{"formula": "gas-phase reaction GeFI⁻ → GeI + F⁻", "xc": "ωB97M-V//ωB97X-D3(BJ)", "remark": "not checked against measurements", "dissociation energy at 0 K [eV]": 3.34}
{"formula": "gas-phase dissociation SiMe(vinyl)⁺ → Si(vinyl)⁺ + CH3", "xc": "ωB97M-V//ωB97X-D3(BJ)", "remark": "not checked against measurements", "dissociation energy at 0 K [eV]": 2.07}
{"formula": "gas-phase dissociation TaCl3(NMe2)⁻ → TaCl3⁻ + NMe2", "xc": "ωB97M-V//ωB97X-D3(BJ)", "remark": "not checked against measurements; a ground state's spin is unsure; spin-contaminated", "dissociation energy at 0 K [eV]": 3.57}
{"formula": "gas-phase dissociation GeHMeCl2⁺ → GeMeCl2⁺ + H", "xc": "ωB97M-V//ωB97X-D3(BJ)", "remark": "not checked against measurements", "dissociation energy at 0 K [eV]": 0.48}
{"formula": "IrF₃⁻ + NH₂ dissociation channel of gas-phase IrF₃(NH₂)⁻", "xc": "ωB97M-V//ωB97X-D3(BJ)", "remark": "not checked against measurements; a ground state's spin is unsure", "dissociation energy at 0 K [eV]": 3.55}
{"formula": "the gas-phase dissociation TiF2(OH)2⁺ → TiF(OH)2 + F⁺", "xc": "ωB97M-V//ωB97X-D3(BJ)", "remark": "not checked against measurements", "dissociation energy at 0 K [eV]": 11.62}
{"formula": "AsH₂⁻ + CF₃ dissociation channel of gas-phase AsH₂(CF₃)⁻", "xc": "ωB97M-V//ωB97X-D3(BJ)", "remark": "not checked against measurements; the ion is at best metastable", "dissociation energy at 0 K [eV]": 1.29}
{"formula": "gas-phase O-loss channel [RuO₂I]⁺ → [RuOI]⁺ + O", "xc": "ωB97M-V//ωB97X-D3(BJ)", "remark": "not checked against measurements; unsure, as CCSD(T) disagrees; a ground state's spin is unsure; spin-contaminated", "dissociation energy at 0 K [eV]": 3.74}
{"formula": "gas-phase F-loss channel [SnFBr₂]⁺ → [SnBr₂]⁺ + F", "xc": "ωB97M-V//ωB97X-D3(BJ)", "remark": "not checked against measurements", "dissociation energy at 0 K [eV]": 3.79}
{"formula": "gas-phase reaction SnCl₃(OCH₂CF₃)⁻ → SnCl₂(OCH₂CF₃) + Cl⁻", "xc": "ωB97M-V//ωB97X-D3(BJ)", "remark": "not checked against measurements", "dissociation energy at 0 K [eV]": 2.48}
{"formula": "gas-phase dissociation n-C3F7⁺ → C2F5 + CF2⁺", "case": "parent molecule: heptafluoropropyl radical", "xc": "ωB97M-V//ωB97X-D3(BJ)", "remark": "not checked against measurements", "dissociation energy at 0 K [eV]": 4.57}
{"formula": "gas-phase dissociation BCl(NEt2)⁻ → BCl + NEt2⁻", "xc": "ωB97M-V//ωB97X-D3(BJ)", "remark": "not checked against measurements", "dissociation energy at 0 K [eV]": 3.54}